Calculated properties

transition-state theory on RPBE//r2SCAN+rVV10 predicts that the reaction O-H* + O-GaCl2* → (O)2GaCl* + HCl (later ligand exchange; following O-H* + GaCl3 → O-GaCl2* + HCl; the grafted Ga is bonded to one O and one OH of the surface) on a-SiO2 (4.1 OH/nm²) (1.45 nm² supercell) (remark: r2SCAN+rVV10 missed its lab check on barriers; one patch of a glass that a learned potential made) has a log₁₀[k(100 °C)/s⁻¹] for the barrier-crossing step of -3.5, a log₁₀[k(200 °C)/s⁻¹] for the barrier-crossing step of 0.1, a log₁₀[k(300 °C)/s⁻¹] for the barrier-crossing step of 2.4 and a log₁₀[k(400 °C)/s⁻¹] for the barrier-crossing step of 4.1.